DFT results

α-cristobalite SiO2(101) with 4.9 single silanols per nm², band of the bend of OH bonded to Si (the higher in wavenumber of 2 such; one mode per cell) at the reacting site before the step Ta-O-H* + HfCl4 → Ta-O-HfCl3* + HCl (earlier: TaCl5 binds at O-H and loses Cl as HCl, then H2O replaces the grafted group's Cl with OH, releasing HCl (four times)), 1.6 nm² cell; DFT-PBEsol (remark: not checked against measurements; rough, from few k-points); infrared intensity (per cell, summed over both in-plane directions) 46 km/mol